{"formula": "Ta2Ti3C5", "sg": "R-3m", "case": "neutral carbon-site vacancy (next to 3 Ta and 3 Ti), 40-atom simulation cell, with respect to the elemental phases", "xc": "GGA-PBEsol", "formation energy [eV]": 0.79}